DFT results

| Formula | System | Theory | Remark | E_vac − E_CBM [eV] |
|---|---|---|---|---|
| GeSb₂SeTe₃ | nanosheet | PBE0@PBE | doubtful | 4.58 |
| BiSbSeTe2 | sheet | DFT (PBE) | - | 4.37 |
| Al2SeS | sheet | HSE06 hybrid DFT | - | 3.73 |
| Sb₃GaSe₂Te₄ | nanosheet | HSE06@PBE | - | 4.20 |